BiRhSr [P21/c, #14] by r2SCAN meta-GGA => net magnetic moment 0.00 μB/atom
GdScO3 [Pnma] by r2SCAN+rVV10 => net magnetic moment 0.00 μB/atom